{"formula": "reaction Al(N(CH3)2)(CH3)2* → Al(CH3)2* + N(CH3)2* on Mo(111)", "xc": "r2SCAN+rVV10//rev-vdW-DF2", "remark": "the same calculation in rev-vdW-DF2 missed its lab check; only an estimate, as no saddle converged", "reaction barrier measured from the adsorbed reactant [eV]": 0.62, "Ea,app (from the gas-phase reactant) [eV]": -3.47}
{"formula": "Ge in place of Ga at the 180° domain wall on (10-10) in wurtzite GaN", "case": "the zigzag inversion boundary IDB*, charge +1, one defect per 99 Å² of wall, wall moving held flat", "xc": "r2SCAN on r2SCAN+rVV10 geometries", "remark": "not checked against measurements", "intrinsic domain-wall motion barrier (no defect) for the same wall area [eV]": 3.418}
{"formula": "vacant Zn site at the (21-30)-oriented 180° domain wall in w-ZnO", "case": "IDB* wall with one kink per 2.5 unit cells, moving by kink propagation, q = -2, wall area per defect 89 Å²", "xc": "LDA on r2SCAN+rVV10 geometries", "remark": "not checked against measurements; uncorrected for its images' field, which can attract the wall", "easier-direction activation barrier for a domain-wall step across the defect [eV]": 0.158, "migration barrier for the domain-wall step through the defect, harder direction [eV]": 0.159, "overall energy barrier for the domain wall to pass the defect, easier direction [eV]": 0.889, "overall activation energy for the domain wall to cross the defect, harder direction [eV]": 1.024}
{"formula": "4H-SiC", "sg": "P63mc", "case": "Cl_C–O_i, 4H polytype, charge 0, spin 1/2, on the quasi-cubic site of C, about Cs symmetry, nucleus: Si with 4 C at 1.90 to 1.91 Å, 3.38 Å from the atom with the most spin", "xc": "hybrid DFT (HSE06)", "remark": "the isotropic part lacks core polarization", "²⁹Si principal hyperfine coupling constant (smallest in magnitude) [MHz]": -51.0, "²⁹Si principal hyperfine coupling constant (intermediate in magnitude) [MHz]": -51.4, "²⁹Si A-tensor eigenvalue of greatest magnitude [MHz]": -58.2}
{"formula": "amorphous 2:1:3 indium-gallium-zinc oxide", "case": "In atom (with a share of the trapped electrons; neighbours O at 2.13, 2.14 and 2.25 Å; nearest metal In at 2.82 Å; 4.56 Å from the defect) at interstitial H (charge -1; as a hydroxyl; nearest metals Zn at 2.4 Å, Ga at 2.5 Å, In at 2.7 Å, In at 2.7 Å and In at 2.7 Å)", "xc": "DFT (r2SCAN)", "remark": "not checked against measurements; a learned potential made the glass; metals trap two of the electrons, and in HSE06 such forms are almost never as stable as charge +1; includes a lasting rearrangement of the glass; without the cell's charged background, about 0.2 eV higher per unit of positive charge; with the core hole its sign may differ", "initial-state In 1s core-level binding energy shift relative to the In average in the defect-free film [eV]": 0.70, "initial-state In 1s core-level binding energy shift relative to the same atom in the defect-free structure [eV]": 0.62}
{"formula": "BSG (Si30B8O72, B:Si = 4:15)", "case": "one H2 molecule, at one cell's limiting aperture, a ring window of 8 Si, 2 B and 10 O atoms, centered 2.05 Å from the closest atom of the undeformed glass, nearest contact H–O 2.27 Å", "xc": "r2SCAN on r2SCAN+rVV10 geometries", "remark": "not checked against measurements; the glass is a bond-switching model", "bottleneck energy of the easiest permeation path through the glass, relative to the permeant in vacuum [eV]": 0.52, "activation energy for diffusion, from the most stable site to the top of the easiest path through the glass [eV]": 0.58}
{"formula": "alpha-quartz SiO2", "sg": "P3221", "case": "Pt_i defect, overall spin moment 0 μB when the defect charge is +2, 1 μB when it is +1", "xc": "DFT (r2SCAN)", "remark": "a lower electronic state was found; such energies were too low in their lab check", "vertical PL energy, conduction band electron captured by the defect at q = +2 [eV]": 3.83, "vertical optical ionization energy, hole to the valence band, initial charge state +2 [eV]": 2.77}
{"formula": "gas-phase reaction GaH2(tBu) → GaH2 + tBu", "xc": "a collision-limit estimate on ωB97M-V//PBE0-D3(BJ)", "remark": "not checked against measurements", "log10(k∞,max/s⁻¹) at 200 °C": -10.9, "log10(k∞,max/s⁻¹) at 300 °C": -5.9, "log10(k∞,max/s⁻¹) at 400 °C": -2.4}